Calculated properties

H abstraction from NH$_{3}$* forming NH$_{2}$* and H* on Ir(111) functionalized with 3.1 acac per nm², 1.61 nm² cell, acac: acetylacetonate by optB88-vdW//rev-vdW-DF2 (remark: the same calculation in rev-vdW-DF2 missed its lab check on clean surfaces' barriers; the layer has a lower arrangement that the search missed; the layer rearranges into a lower form than its reference; the search may have missed a lower arrangement of the layer; the clean surface's cell may differ in width) => energy of the transition state less that on the clean surface, both relative to the gas 0.43 eV
reaction Mo(C6H6)* → Mo* + C6H6* on Mo(110) precovered with 4.5 CN per nm², surface cell area 1.12 nm² by r2SCAN+rVV10//rev-vdW-DF2 (remark: the same calculation in rev-vdW-DF2 missed its lab check on clean surfaces' barriers; the layer rearranges into a higher form than its reference, and a lower one may exist; the clean surface was searched harder than the layer; only an estimate, as no saddle converged; it binds differently on the clean surface) => energy of the transition state less that on the clean surface, both relative to the gas 1.95 eV